First-principles data

| Formula | Symmetry | System | Functional | Remark | Surface energy γ [J m-2] |
|---|---|---|---|---|---|
| Ag4Zn2Ga5 | #12 | (001) face, 6.3 Å thin film | BEEF-vdW | doubtful: it includes the strain energy of another functional's geometry | 0.6 |
| SrNi2Ga2 | #129 | (100) face, 4.2 Å thin film | GGA-PBEsol | - | 0.9 |
| TaW2Mo2 | #166 | (0001) face, 9.1 Å thin film | r2SCAN+SOC | - | 3.2 |
| BaSr4Ca8 | C2/m | (100) surface, 18.9 Å film | HSEsol | doubtful: it includes the strain energy of another functional's geometry | 0.5 |
| UCuBi2 | #129 | (100) face, 4.5 Å thin film | PET-OMat-S (machine-learned potential) | not the ground state | 0.5 |
| La3Ni4Si2 | #12 | (010) face, 4.0 Å thin film | HSE06 hybrid DFT | doubtful: it includes the strain energy of another functional's geometry | 1.2 |
| Pd4NiAl5 | P4/mmm | (110) surface, 4.2 Å film | SevenNet-0 (machine-learned potential) | - | 1.2 |
| Au8Ag3 | #12 | (100) face, 13.2 Å thin film | r2SCAN+SOC | doubtful: it includes the strain energy of another functional's geometry | 1.1 |
| Al2NP | #8 | (010) face, 5.2 Å thin film | HSE06 hybrid DFT | - | 1.2 |
| Al4HfZr2C6 | #166 | (10-11) face, 8.6 Å thin film | r2SCAN meta-GGA | - | 2.8 |
| GdMn2Si2 | #139 | (100) face, 3.9 Å thin film | HSE03 | doubtful: it includes the strain energy of another functional's geometry | 1.6 |
| ScCuOS | #129 | (100) face, 7.2 Å thin film | HSE06 hybrid DFT | doubtful: the cells may differ in a second way, such as a distortion that only some of them made, so their differences needn't come from the stated change | 0.7 |
| ScSH | #187 | (11-20) face, 5.2 Å thin film | r2SCAN+D3(BJ)-ATM | - | 1.6 |
| CsAuC2 | #123 | (110) face, 10.0 Å thin film | HSEsol | doubtful: it includes the strain energy of another functional's geometry | 0.1 |
| IrPt2 | #164 | (10-10) face, 7.2 Å thin film | r2SCAN+SOC | - | 2.1 |
| CaAg2Ga2 | #129 | (100) face, 4.3 Å thin film | WC | doubtful: it includes the strain energy of another functional's geometry | 1.0 |
| Ba5Zn4Ga | P4/mmm | (110) surface, 8.5 Å film | PET-MAD-S 1.6 (machine-learned potential) | - | 0.5 |
| Sn2HgS3 | #139 | (100) face, 8.1 Å thin film | DFT-LDA | doubtful: it includes the strain energy of another functional's geometry | 0.4 |
| Cu2FeAlO4 | #164 | (11-20) face, 7.0 Å thin film | r2SCAN+rVV10 | doubtful: it includes the strain energy of another functional's geometry | 1.4 |
| Hf2VCN2 | #156 | (11-20) face, 7.9 Å thin film | r2SCAN meta-GGA | - | 3.0 |
| Hf8Sn | #139 | (100) face, 9.5 Å thin film | PET-OMAD-S (machine-learned potential) | - | 2.1 |
| Rb2AgNbS4 | #70 | (010) face, 16.9 Å thin film | r2SCAN+D3(BJ)-ATM | - | 0.3 |
| Mg3Y3IrZn2 | #189 | (10-10) face, 18.5 Å thin film | r2SCAN meta-GGA | - | 1.1 |
| Fe5Pt3PdNi | #99 | (110) face, 3.8 Å thin film | SevenNet-l3i5 (machine-learned potential) | - | 1.3 |